{"compound": "RuNi", "space_group": "R-3m", "system": "(10-10) surface, 3.8 Å film", "method": "PBE", "N(E) within ~0.2 eV of E_F [states/eV per atom]": 2.147}
{"compound": "N3Ti2Zr", "space_group": "P-3m1, trigonal", "method": "r2SCAN", "N(E) within ~0.2 eV of E_F [states/eV per atom]": 0.362}
{"compound": "Co2Fe2Mn(001) surface", "space_group": "C2/m, monoclinic", "system": "13.6 Å thick film", "method": "PBE", "N(E) within ~0.2 eV of E_F [states/eV per atom]": 0.982, "spin polarisation of the electronic states near the Fermi level [%]": -5.98, "highest spin magnetic moment among all atomic sites [μ_B]": 2.882}
{"compound": "InLa2Ni2(100) surface", "space_group": "P4/mbm, tetragonal", "system": "11.3 Å thick film", "method": "r2SCAN", "N(E) within ~0.2 eV of E_F [states/eV per atom]": 0.742}
{"compound": "O2Rh(100) surface", "space_group": "P4_2/mnm, tetragonal", "system": "11.2 Å thick film", "method": "LDA", "N(E) within ~0.2 eV of E_F [states/eV per atom]": 0.833}
{"compound": "4Hc-Se2Ta", "system": "nanosheet, 2-layer stack", "method": "PBE+D3(BJ)", "N(E) within ~0.2 eV of E_F [states/eV per atom]": 0.782}
{"compound": "GaHf", "space_group": "P-6m2, hexagonal", "method": "PBEsol", "N(E) within ~0.2 eV of E_F [states/eV per atom]": 1.052, "average Fermi velocity [10⁵ m/s]": 3.936}
{"compound": "AlIn2P2Sb(11-20) surface", "space_group": "P-3m1, trigonal", "system": "5.7 Å thick film", "method": "r2SCAN", "remark": "doubtful", "N(E) within ~0.2 eV of E_F [states/eV per atom]": 0.355}
{"compound": "AuCd-type MoPt", "method": "PBEsol", "N(E) within ~0.2 eV of E_F [states/eV per atom]": 0.755, "average Fermi velocity [10⁵ m/s]": 3.632}
{"compound": "hcp Mg(0001) surface", "system": "5.2 Å thick film", "method": "PBE", "remark": "doubtful", "N(E) within ~0.2 eV of E_F [states/eV per atom]": 0.576}
{"compound": "LaScTe(100) surface", "space_group": "P4/nmm, tetragonal", "system": "8.9 Å thick film", "method": "r2SCAN", "N(E) within ~0.2 eV of E_F [states/eV per atom]": 0.915}
{"compound": "ThCr2Si2-type BaRh2As2", "space_group": "I4/mmm", "method": "r2SCAN+rVV10", "N(E) within ~0.2 eV of E_F [states/eV per atom]": 0.665}
{"compound": "Cl6Tl2W(111) surface", "space_group": "Fm-3m, cubic", "system": "11.6 Å thick film", "method": "LDA", "N(E) within ~0.2 eV of E_F [states/eV per atom]": 1.213}
{"compound": "ZrN", "space_group": "P63/mmc", "system": "(10-10) surface, 11.0 Å film", "method": "r2SCAN", "N(E) within ~0.2 eV of E_F [states/eV per atom]": 0.332}
{"compound": "Mg2Zn", "space_group": "C2/c", "system": "(001) surface, 12.5 Å film", "method": "PBE", "N(E) within ~0.2 eV of E_F [states/eV per atom]": 0.359}
{"compound": "Co", "system": "(001) film, about 10 Å thick, with Ir for the outermost Co", "method": "PBEsol", "remark": "doubtful", "N(E) within ~0.2 eV of E_F [states/eV per atom]": 1.367, "spin polarisation of the electronic states near the Fermi level [%]": -38.07, "highest spin magnetic moment among all atomic sites [μ_B]": 1.730}
{"compound": "4H-Cu(10-10) surface", "space_group": "P6_3/mmc, hexagonal", "system": "4.5 Å thick film", "method": "LDA", "remark": "doubtful: the k-mesh, or the interpolation on it, may be too coarse", "N(E) within ~0.2 eV of E_F [states/eV per atom]": 0.349}
{"compound": "SnGe", "space_group": "P-6m2", "system": "(0001) surface, 7.0 Å film, hydrogen-capped", "method": "WC", "N(E) within ~0.2 eV of E_F [states/eV per atom]": 0.022}
{"compound": "CoCuPt(11-20) surface", "space_group": "P3m1, trigonal", "system": "5.3 Å thick film", "method": "PBEsol", "N(E) within ~0.2 eV of E_F [states/eV per atom]": 1.078, "spin polarisation of the electronic states near the Fermi level [%]": -62.09, "highest spin magnetic moment among all atomic sites [μ_B]": 1.927}
{"compound": "α-Co2Si(100) surface", "system": "7.3 Å thick film", "method": "PBE", "N(E) within ~0.2 eV of E_F [states/eV per atom]": 1.119, "spin polarisation of the electronic states near the Fermi level [%]": -43.09, "highest spin magnetic moment among all atomic sites [μ_B]": 1.480}
{"compound": "hcp Pb(0001) surface", "space_group": "P6_3/mmc, hexagonal", "system": "8.8 Å thick film", "method": "LDA", "N(E) within ~0.2 eV of E_F [states/eV per atom]": 0.911}
{"compound": "CdSnTe2", "space_group": "R-3m", "system": "(11-20) surface, 6.7 Å film", "method": "WC", "N(E) within ~0.2 eV of E_F [states/eV per atom]": 0.347}
{"compound": "PtTe", "space_group": "R-3m, rhombohedral", "system": "nanosheet, 2-layer stack", "method": "LDA", "N(E) within ~0.2 eV of E_F [states/eV per atom]": 0.489}
{"compound": "C40 Si2Ta(0001) surface", "space_group": "P6_222, hexagonal", "system": "6.5 Å thick film", "method": "PBE", "N(E) within ~0.2 eV of E_F [states/eV per atom]": 0.780}